r2SCAN+rVV10//rev-vdW-DF2 gives the dissociation of adsorbed AlHI₂ into adsorbed AlI₂ and H on Mo(110) (remark: the same calculation in rev-vdW-DF2 missed its lab check; no saddle, as the path falls straight to the products; a reactant or product has no intact minimum; further bonds break past the saddle) an energy of the proposed path's top relative to the gas-phase reactant of -4.40 eV.